We ran PBEsol on a neutral iodine vacancy (V_{I}) (2-fold site) in Cl₂IK in P2₁/c, monoclinic (32 atoms/cell) and found that its net spin moment of the cell is 1 μB and its largest spin moment on one atom is 0.238 μB.
We ran PBE on Hg substituting for Li in LiNiVO4 in Cmcm (1 in 4) and found that its net spin moment of the cell is 6.998 μB and its largest spin moment on one atom is 1.465 μB.
We ran PBE on neutral carbon at an interstitial site (Cᵢ) in C11b Al₂Fe (27 atoms/cell) (remark: doubtful: the moment doesn't fit the electron count, so bands are partly filled on this k-mesh) and found that its net spin moment of the cell is 1.521 μB and its largest spin moment on one atom is 0.622 μB.
We ran PBEsol on nitrogen incorporated on the oxygen sublattice (N_{O}) (next to 1 Hf and 2 Ti) in GeHfO₈TiZr in Pm, monoclinic (dopant: N, 12.5%) and found that its net spin moment of the cell is 1 μB.
We ran r²SCAN on a neutral mercury vacancy (V_{Hg}) (site 2 of 3) in Cd₃Hg₃S₂Se₄ in P3m1, trigonal (36 atoms/cell) (remark: doubtful) and found that its net spin moment of the cell is 0.441 μB and its largest spin moment on one atom is 0.068 μB.
When As substituting for Se (site 1 of 3) in W3MoS5Se3 in P3m1 (1 in 9) is calculated with PBE+D3(BJ) (remark: doubtful), the net spin moment of the cell is 0.367 μB and the largest spin moment on one atom is 0.057 μB.
We ran LDA on a neutral gallium vacancy (V_{Ga}) in AlGaLa₂O₆ in C2/m, monoclinic (40 atoms/cell) and found that its net spin moment of the cell is 2.951 μB and its largest spin moment on one atom is 0.238 μB.
We ran PW91 on lanthanum incorporated on the barium sublattice (La_{Ba}) in Ba₂CaO₆W in I4/m, tetragonal (1 in every 6 substituted) (remark: doubtful) and found that its net spin moment of the cell is 0.165 μB and its largest spin moment on one atom is 0.041 μB.
When hafnium incorporated on the tantalum sublattice (Hf_{Ta}) in ferroelectric LiO₃Ta (dopant: Hf, 25%) is calculated with LAK, the net spin moment of the cell is 1 μB and the largest spin moment on one atom is 0.272 μB.
We ran PBE+D3(BJ) on S substituting for I in Mg2Br3I in P3m1 (25% S) (remark: doubtful: the moment doesn't fit the electron count, so bands are partly filled on this k-mesh) and found that its net spin moment of the cell is 0.558 μB and its largest spin moment on one atom is 0.143 μB.
We ran r²SCAN on lead incorporated on the aluminum sublattice (Pb_{Al}) in calcite-type AlBO₃ in R-3c, rhombohedral (1 in every 8 substituted) and found that its net spin moment of the cell is 1 μB and its largest spin moment on one atom is 0.321 μB.
When a neutral indium antisite on the phosphorus site (In_{P}) (site 1 of 5) in ordered In₀.₈Ga₀.₂P in Cm, monoclinic (30 atoms/cell) is calculated with HSE06+D3(BJ)-ATM (remark: doubtful), the net spin moment of the cell is 0.500 μB and the largest spin moment on one atom is 0.033 μB.
When Ge substituting for As (site 2 of 3) in InAlPAs in Pm (1 in 6) is calculated with PBE (remark: doubtful), the net spin moment of the cell is 0.403 μB and the largest spin moment on one atom is 0.034 μB.
We ran PBEsol on a neutral nitrogen vacancy (V_{N}) (next to 3 Ge) in ordered Ge₂.₅Si₀.₅N₄ in I-4, tetragonal (28 atoms/cell) (remark: doubtful: the moment doesn't fit the electron count, so bands are partly filled on this k-mesh) and found that its net spin moment of the cell is 0.779 μB and its largest spin moment on one atom is 0.105 μB.
We ran r2SCAN+D3(BJ) on nitrogen incorporated on the oxygen sublattice (N_{O}) in Cl₃NbO in P-42₁m, tetragonal (dopant: N, 25%) and found that its net spin moment of the cell is 0.999 μB and its largest spin moment on one atom is 0.680 μB.
We ran revPBE on Zn substituting for B in cristobalite-type BPO4 in I-4 (20% Zn) and found that its net spin moment of the cell is 0.999 μB and its largest spin moment on one atom is 0.102 μB.
We ran PBEsol+D3(BJ) on a neutral gallium vacancy (V_{Ga}) (site 3 of 3) in ordered Ga₁.₅Al₀.₅S₃ in Cm, monoclinic (30 atoms/cell) and found that its net spin moment of the cell is 0.990 μB and its largest spin moment on one atom is 0.330 μB.
When In substituting for Cr in BaCrO2 in P4/mmm (1 in 8) is calculated with PBEsol+U, the net spin moment of the cell is 3 μB and the largest spin moment on one atom is 3.503 μB.
We ran LDA on hafnium incorporated on the tungsten sublattice (Hf_{W}) in ordered W₀.₅Mo₀.₅O₂ in P-6m2, hexagonal (1 in every 4 substituted) and found that its net spin moment of the cell is 0.000 μB and its largest spin moment on one atom is 0.000 μB.
When aluminum incorporated on the zinc sublattice (Al_{Zn}) in Co₂S₄Zn in I4₁/amd, tetragonal (1 in every 4 substituted) is calculated with LDA (remark: doubtful), the net spin moment of the cell is 0.009 μB and the largest spin moment on one atom is 0.001 μB.
When magnesium incorporated on the antimony sublattice (Mg_{Sb}) (site 2 of 3) in BiSb₃Se₂Te₄ in R3m, rhombohedral (dopant: Mg, 16.7%) is calculated with PBE+D3(BJ) (remark: doubtful), the net spin moment of the cell is 0.186 μB and the largest spin moment on one atom is 0.025 μB.
We ran r2SCAN+D3(BJ)-ATM on a neutral Zn vacancy (site 1 of 2) in CdZn2O3 in P63mc (48-atom cell) and found that its net spin moment of the cell is 1.999 μB and its largest spin moment on one atom is 0.397 μB.
When silver incorporated on the zinc sublattice (Ag_{Zn}) (site 5 of 5) in ordered Mg₀.₃₇₅Zn₀.₆₂₅O in P3m1, trigonal (1 in every 15 substituted) is calculated with PBEsol (remark: doubtful), the net spin moment of the cell is 0.358 μB and the largest spin moment on one atom is 0.104 μB.
We ran PBE on tin incorporated on the antimony sublattice (Sn_{Sb}) (next to 1 S) in a sheet of ordered Sb₂S₁.₅Te₁.₅ (1 in every 8 substituted) (remark: doubtful) and found that its net spin moment of the cell is 0.324 μB and its largest spin moment on one atom is 0.044 μB.
We ran PBEsol on a neutral zinc vacancy (V_{Zn}) (next to 1 S and 3 Se) in SSe₂Zn₃ in P3m1, trigonal (24 atoms/cell) (remark: doubtful: the moment doesn't fit the electron count, so bands are partly filled on this k-mesh) and found that its net spin moment of the cell is 0.721 μB and its largest spin moment on one atom is 0.078 μB.
We ran LDA on a neutral silicon vacancy (V_{Si}) (site 2 of 2) in AlO₈Si₂Ta in I-4m2, tetragonal (24 atoms/cell) and found that its net spin moment of the cell is 2 μB and its largest spin moment on one atom is 0.821 μB.
When a neutral In vacancy in Sc3In2N5 in R-3m (30-atom cell) is calculated with PBE (remark: doubtful), the net spin moment of the cell is 0.011 μB and the largest spin moment on one atom is 0.001 μB.
We ran PBEsol on manganese incorporated on the silicon sublattice (Mn_{Si}) in Ge₂Si in F222, orthorhombic (-1% biaxial strain in the (110) plane (cubic {100}), 1 in 10 substituted) and found that its net spin moment of the cell is 3 μB and its largest spin moment on one atom is 3.054 μB.
When a neutral Ag-on-As antisite in Ag3AsS3 in R3c (28-atom cell) is calculated with PBEsol (remark: doubtful: the moment doesn't fit the electron count, so bands are partly filled on this k-mesh), the net spin moment of the cell is 0.704 μB and the largest spin moment on one atom is 0.057 μB.
When a neutral aluminum antisite on the phosphorus site (Al_{P}) in ordered AlP₀.₂₅As₀.₇₅ in Pmm2, orthorhombic (biaxial ε_∥ = -2.4% on (001), 32 atoms/cell) is calculated with PBE (remark: doubtful), the net spin moment of the cell is 0.177 μB and the largest spin moment on one atom is 0.060 μB.
When antimony incorporated on the tin sublattice (Sb_{Sn}) in 2H-S₂Sn in P-3m1, trigonal (1-in-9 doping, with -1.2% equibiaxial strain parallel to (0001)) is calculated with PBE+D3(BJ) (remark: doubtful), the net spin moment of the cell is 0.480 μB and the largest spin moment on one atom is 0.073 μB.
We ran LDA on a neutral zinc vacancy (V_{Zn}) (site 4 of 4) in MgTe₃Zn₂ in P3m1, trigonal (36 atoms/cell) (remark: doubtful) and found that its net spin moment of the cell is 0.004 μB.